Calculated properties

Ru₄AlSi₃ (Im-3m); PET-OMAD-S (machine-learned potential); incompressibility: 237 GPa